hybrid DFT (HSE06) gives Y on Hf's site next to Zr on Hf's site in HfO2 [Pca21] (charge +1, spin 1, about C1 symmetry, nucleus: Y with 7 O at 2.14 to 2.42 Å, part of the defect, 4.63 Å from the atom with the most spin) (remark: the electron may be partly the host's own; the isotropic part lacks core polarization) a ⁸⁹Y hyperfine A-tensor eigenvalue of smallest magnitude of 0.08 MHz, an intermediate-magnitude principal component of A(⁸⁹Y) of -0.90 MHz and a largest-magnitude principal component of A(⁸⁹Y) of -2.33 MHz.
hybrid DFT (HSE06) predicts that Y on Ti's site next to Y on Ti's site in anatase TiO2 [I41/amd] (charge -1, spin 1/2, about C1 symmetry, nucleus: Y with 6 O at 2.09 to 2.37 Å, part of the defect, 2.37 Å from the atom with the most spin) (remark: the isotropic part lacks core polarization) has a ⁸⁹Y hyperfine A-tensor eigenvalue of smallest magnitude of 3.32 MHz, an intermediate-magnitude principal component of A(⁸⁹Y) of 4.29 MHz and a largest-magnitude principal component of A(⁸⁹Y) of 4.74 MHz.
hybrid DFT (HSE06) predicts that the silicon-silicon pair (Si_Y–Si_Y) in cubic yttrium oxide [Ia-3] (charge +1, spin 1/2, on the Y site with 6 O at a mean 2.28 Å and the Y site with 6 O at a mean 2.28 Å, about C1 symmetry, nucleus: Y with 6 O at 2.17 to 2.56 Å, with the most spin) (remark: hardly checked against measurements for such a metal; this charge is never the stable one; the orbital term is left out, and may be large; the isotropic part lacks core polarization) has a ⁸⁹Y hyperfine A-tensor eigenvalue of smallest magnitude of -102 MHz, an intermediate-magnitude principal component of A(⁸⁹Y) of -104 MHz and a largest-magnitude principal component of A(⁸⁹Y) of -112 MHz.